First-principles data

near-interface H interstitial in the o-Hf0.5Zr0.5O2(100)/a-SiO2 stack, z = 0.9 Å into a-SiO2 (z = 0 at interface 1), nearest bonded atoms 1 O at q = +1 and 1 Si at q = -1
functional: TASK
remark: one site in one model; shallow levels aren't counted
thermodynamically stable charge state at EF = E_VBM of orthorhombic Hf0.5Zr0.5O2: 1 e
lowest-energy charge state with the Fermi level at the conduction-band minimum of orthorhombic Hf0.5Zr0.5O2: -1 e